* La8Bi4SbTe3 (space group R-3m), neutral Bi vacancy (site 2 of 2), 32-atom cell: HSE12s DOS within ~0.4 eV of EF 0.406 states/eV per atom
* TaMnCoGa (space group F-43m, No. 216), iron dopant on a cobalt site (FeCo), 1 in 8: DFT (PBEsol) DOS within ~0.4 eV of EF 0.839 states/eV per atom
* SrGaSi (space group I4₁md, No. 109), sodium dopant on a strontium site (NaSr), 1 in 10: DFT (r2SCAN) DOS within ~0.4 eV of EF 0.401 states/eV per atom
* tungsten monoboride (space group C2/c, No. 15), bromine dopant on a boron site (BrB), 1 in 14: r²SCAN+SOC DOS within ~0.4 eV of EF 0.356 states/eV per atom
* Zr₆FeAl₂ (space group P-62m, No. 189), neutral aluminum-on-zirconium antisite defect (AlZr) (14-fold site), 27-atom cell: DFT (LDA) DOS within ~0.4 eV of EF 1.004 states/eV per atom
* Nb₃S₄ (space group P6₃/m, No. 176): rSCAN DOS within ~0.4 eV of EF 0.424 states/eV per atom
* ZrTiTa₂Si₈ (space group Amm2, No. 38), neutral zirconium-on-tantalum antisite defect (ZrTa), 36-atom cell: DFT (r2SCAN) DOS within ~0.4 eV of EF 0.370 states/eV per atom
* HfZr6N7 (space group C2/m): hybrid DFT (HSE06) DOS within ~0.4 eV of EF 0.266 states/eV per atom
* IrCu₂Al₄ (space group Cmmm, No. 65), silver dopant on a copper site (AgCu), 25% Ag: DFT (r2SCAN) DOS within ~0.4 eV of EF 0.215 states/eV per atom
* Sn₂Si₆C₅Ge₃ (space group Pm, No. 6), neutral germanium-on-tin antisite defect (GeSn) (next to 2 C), 32-atom cell: r²SCAN-L DOS within ~0.4 eV of EF 0.162 states/eV per atom
* Nb₂O₂F₃ (space group C2/c, No. 15): DFT (PBEsol) DOS within ~0.4 eV of EF 0.399 states/eV per atom
* Sc₄AuZnGa₂ (space group R-3m, No. 166): r²SCAN+SOC DOS within ~0.4 eV of EF 0.612 states/eV per atom
* CuBSe₂ (space group C2/m, No. 12): DFT (PBEsol) DOS within ~0.4 eV of EF 0.222 states/eV per atom
* Y₂Sc₂Ag₃Hg₅ (space group P1, No. 1): GAM DOS within ~0.4 eV of EF 0.645 states/eV per atom
* Cr₂InTe₄ (space group I4₁/amd, No. 141): DFT (PBEsol) DOS within ~0.4 eV of EF 0.359 states/eV per atom, electron spin polarization in an energy window around EF 29.91 %, largest on-site spin moment 3.221 μ_B
* TiV₂Pt₉ (space group P4/mmm, No. 123): DFT (PBEsol) DOS within ~0.4 eV of EF 0.890 states/eV per atom, electron spin polarization in an energy window around EF 59.67 %, largest on-site spin moment 1.468 μ_B